Calculated properties

formula, symmetry, method, remark, result
NbMnBe, No. 189, r²SCAN, -, atomic volume 13 Å^3/atom
thallium antimonide, No. 221, r²SCAN+rVV10, -, formation enthalpy 0.2 eV atom⁻¹
LuRu2In, Fm-3m, r²SCAN, the magnetic order is undecided, maximum magnetic moment on an individual atom 0.24 μB; magnetization 0.09 T; unsigned degree of spin polarisation at E_F 20 %; min(E_non-FM) − E_FM 2 meV per magnetic atom
Li2GeTeO6, No. 146, r²SCAN+rVV10, -, atomic volume 10 Å^3/atom